| formula | space group | theory | average volume per atom [Å^3/atom] |
|---|---|---|---|
| SbAsTe3 | R3m | r2SCAN+D4 | 30.7 |